Task: estimate the revTPSS result for AuAgMg₂O₄ in Cmmm (remark: doubtful: it includes the strain energy of another functional's geometry).
Answer: mixing energy relative to MgAgO₂ and MgAuO₂ in the Cmmm structure 10.51 meV per atom